Computed values

crystal, symmetry, case, functional, remark, result
monoclinic InSiTe₃, C2/m, "two-dimensional (2D) nanosheet, thickness 1 layer", HISS, -, computed smallest direct gap 1.721 eV
PtPbBi6I12, R-3, "Cl substituting for I (2-fold site), 1 in 24", r²SCAN, doubtful: it includes the strain energy of another functional's geometry, substitution energy E_sub -0.53 eV